Calculated properties

[PBE] wurtzite indium(III) antimonide (space group P6_3mc, No. 186), uniaxial ε_[1-100] = +2.4%, ε⊥ = 0: mean nearest-neighbor separation = 2.892 Å, d_min(Sb–first shell) = 2.892 Å, maximum first-shell bond length around antimony = 2.907 Å
[PBEsol] AlGaAs2 (space group P3m1, No. 156) (remark: doubtful): total (electronic + ionic) dielectric constant = 13.7